DFT results

At the r²SCAN level, cubic Ag1 Cd3(111) surface in Pm-3m shows a γ<sub>surf</sub> of 0.44 J/m2.
According to optB86b-vdW, AgAuS2 in C2/m has a net magnetic moment μ of 0.00 μB/atom.
According to r2SCAN+U, ErBiV2W2O12 in P21 has a ρ<sub>calc</sub> of 8.09 g/cm³ and an energy above the lowest-energy combination of other phases of 9 meV per atom.
According to r²SCAN, tetragonal Ac3 H4 N3 Sr2 in I4/mmm (remark: or more) has a largest principal value of the conduction-band effective mass tensor of 50 m_0 and a highest hole effective mass in any crystal direction of 50 m_0.